compound & case & method & remark & result \\
\hline
Li-Si co-doped h-BN-like AlN (12.5% Li, 25% Si of cation sites), constrained to be planar & cell and ions relaxed to zero stress, single Al$_{30}$Si$_{12}$Li$_{6}$N$_{48}$ SQS cell & HSE06 on r2SCAN+rVV10 geometries & this method missed its lab check & computed E$_{gap}$ (counting any defect levels) 3.74 eV \\
Hf-substituted perovskite SrZrO$_{3}$ (2 Hf on Zr sites per 8 formula units) & one SQS supercell relaxed to zero stress, P21/m symmetry & r2SCAN+rVV10 & not checked against measurements & computed E$_{gap}$ 4.37 eV \\
P21/c monoclinic phase of Hf$_{0.75}$Zr$_{0.25}$O$_{2}$ with Ti dopants occupying 6.25% of cation sites & cell and ions relaxed to zero stress, single Hf$_{23}$Zr$_{7}$Ti$_{2}$O$_{64}$ SQS cell & DFT (LDA) & not checked against measurements & computed E$_{gap}$ (counting any defect levels) 2.98 eV \\
Sc-substituted Pbca ZrO$_{2}$ (6.25% of cation sites) carrying both compensating (1.56%) and uncompensated (3.12%) vacancies on the O sublattice & cell and ions relaxed to zero stress, single Zr$_{30}$Sc$_{2}$O$_{61}$ SQS cell & DFT-r2SCAN & not checked against measurements & computed E$_{gap}$ (counting any defect levels) 1.37 eV \\
HfO$_{2}$ in the polar orthorhombic Pca2_1 structure with Al replacing 3.12% and Y replacing 3.12% of the cations, charge-balanced by vacancies on 1.56% of the O sites & σ = 0, one Hf$_{30}$AlYO$_{63}$ SQS supercell, coherent polarization reversal with polar/spacer layer exchange & HSE06 on r2SCAN+rVV10 geometries & another path to the same state is lower & computed E$_{gap}$ (at the transition state) 5.49 eV \\
layered hexagonal (held flat) AlN with B on 4.17% of the cation sites and Y on 4.17% of the cation sites & stress-free, one quasi-random Al44B2Y2N48 cell & HSE06 on r2SCAN+rVV10 geometries & this method missed its lab check & computed E$_{gap}$ (counting any defect levels) 4.04 eV \\
(Nd, Al) co-substituted perovskite SrTiO$_{3}$ (6 Nd on Sr sites and 6 Al on Ti sites per 8 formula units) & one quasi-random cell, stress-free, space group Amm2 & HSE06 on r2SCAN+rVV10 geometries & not checked against measurements; 4f levels left out & computed E$_{gap}$ 4.46 eV \\
SrZrO$_{3}$ perovskite (2 Na_Sr + 1 O vacancy per 8 f.u.) & unstressed, most stable arrangement identified, Pm space group & HSE06 on r2SCAN+rVV10 geometries & not checked against measurements & computed E$_{gap}$ 4.38 eV \\
ZnO with 25% cation-site Be doping in the layered-hexagonal (h-BN-type) phase, layers held planar & in-plane lattice fixed to that of wurtzite (0001) at +3% biaxial strain, one Zn$_{36}$Be$_{12}$O$_{48}$ special quasirandom structure & DFT (LDA) & the same calculation in HSE06 missed its lab check & computed E$_{gap}$ (counting any defect levels) 1.82 eV \\
antipolar o-HfO$_{2}$ (Pbca) with 3.12% of cation sites occupied by Ba and 6.25% by Ta & cell and ions relaxed to zero stress, single Hf$_{29}$Ta$_{2}$BaO$_{64}$ SQS cell & DFT-PBEsol & not checked against measurements & computed E$_{gap}$ (counting any defect levels) 3.29 eV \\
parallel-aligned MgCl$_{2}$ homobilayer with AbC/AbC registry & stacking order: bottom → top, anions: uppercase & DFT (LDA) & not checked against measurements & computed E$_{gap}$ 5.83 eV \\
HfO$_{2}$ (polar orthorhombic, No. 29) doped with Sc and W on 6.25% and 3.12% of the cation sites respectively & stress-free, single Hf$_{29}$Sc$_{2}$WO$_{64}$ special quasirandom structure, collective polarization reversal through the Pbcm intermediate with oxygen crossing the cation planes & HSE06 on r2SCAN+rVV10 geometries & - & computed E$_{gap}$ (at the transition state) 3.86 eV \\
antipolar orthorhombic (Pbca) Hf0.5Zr0.5O2 with Ca on 6.25% of the cation sites and compensating vacancies on 3.12% of the O sites & clamped to the polar phase's (001) plane at -2% biaxial strain, in its own lowest orientation, one quasi-random Hf15Zr15Ca2O62 cell & DFT-PBEsol & not checked against measurements & computed E$_{gap}$ (counting any defect levels) 3.74 eV \\
monoclinic (P21/c) HfO2 with Sr on 6.25% of the cation sites and compensating vacancies on 3.12% of the O sites & clamped to the polar phase's (001) plane at -2% biaxial strain, in its own lowest orientation, one quasi-random Hf30Sr2O62 cell & DFT (LDA) & not checked against measurements & computed E$_{gap}$ (counting any defect levels) 3.53 eV \\
Hf$_{0.5}$Zr$_{0.5}$O$_{2}$:Gd,F (P21/c monoclinic) with 12.5% cation-site Gd and 6.25% anion-site F & cell and ions relaxed to zero stress, single Hf$_{14}$Zr$_{14}$Gd$_{4}$O$_{60}$F$_{4}$ SQS cell & HSE06 on r2SCAN+rVV10 geometries & not checked against measurements; 4f levels left out & computed E$_{gap}$ (counting any defect levels) 5.55 eV \\
monoclinic P21/c ZrO$_{2}$ with 12.5% cation-site Tb doping and 3.12% of O sites vacant for charge compensation & cell and ions relaxed to zero stress, single Zr$_{28}$Tb$_{4}$O$_{62}$ SQS cell & DFT-HSE06 & not checked against measurements; 4f levels left out & computed E$_{gap}$ (counting any defect levels) 5.16 eV \\
wurtzite ZnO doped with Si (2.08% of cation sites), charge-compensated by cation vacancies (2.08% of cation sites) & cell and ions relaxed to zero stress, single Zn$_{46}$SiO$_{48}$ SQS cell & HSE06 on r2SCAN+rVV10 geometries & this method missed its lab check & computed E$_{gap}$ (counting any defect levels) 2.46 eV \\
polar α-In$_{2}$Se$_{3}$-type monolayer Ga$_{2}$Se$_{3}$ carrying a GaSe-type InTe monolayer on top & √3×√3 on 2×2 cells, rotated by 30°, the polar layer strained to fit, the polar layer's dipole away from GaSe-type InTe, which lies on its sixfold side & rev-vdW-DF2 with spin-orbit coupling & not checked against measurements & computed E$_{gap}$ 0.51 eV \\
ZrO$_{2}$:Y,Cl (P21/c monoclinic) with 3.12% cation-site Y and 1.56% anion-site Cl & cell and ions relaxed to zero stress, single Zr$_{31}$YO$_{63}$Cl SQS cell & HSE06 on r2SCAN+rVV10 geometries & not checked against measurements & computed E$_{gap}$ (counting any defect levels) 5.26 eV \\
polar orthorhombic (Pca21) ZrO2 with Ce on 12.5% of the cation sites & clamped to the polar phase's (111) plane at +2% biaxial strain, in its own lowest orientation, one quasi-random Zr28Ce4O64 cell & HSE06 on r2SCAN+rVV10 geometries & not checked against measurements & computed E$_{gap}$ (counting any defect levels) 3.75 eV \\
tin-doped Hf$_{0.5}$Zr$_{0.5}$O$_{2}$ in the polar Pca2_1 phase, Sn on 6.25% of cation sites & epitaxially strained to the (001) plane of the polar phase at +2% biaxial strain, in its own lowest-energy orientation, single Hf$_{15}$Zr$_{15}$Sn$_{2}$O$_{64}$ SQS & HSE06 on r2SCAN+rVV10 geometries & not checked against measurements & computed E$_{gap}$ (counting any defect levels) 5.47 eV \\
(110)-oriented rock-salt MgO/ZnO superlattice & 2 and 2 cation planes in turn, stress-free, space group Pmmn & HSE06 on r2SCAN+rVV10 geometries & not checked against measurements & computed E$_{gap}$ 4.38 eV \\
Mg/Zr co-substituted wurtzite AlN with cation-site fractions of 16.7% Mg and 16.7% Zr & (0001) thin film, -1% epitaxial strain, one Al$_{32}$Mg$_{8}$Zr$_{8}$N$_{48}$ SQS supercell, lowest unconstrained path found for ferroelectric switching of 48 f.u. & HSE06 on r2SCAN+rVV10 geometries & - & computed E$_{gap}$ (at the transition state) 3.01 eV \\
bilayer of H-MoSeTe (Se-Mo-Te from the bottom) in AbA BaB stacking & stacking order: bottom → top, anions: uppercase & rev-vdW-DF2 & not checked against measurements & computed E$_{gap}$ 0.78 eV \\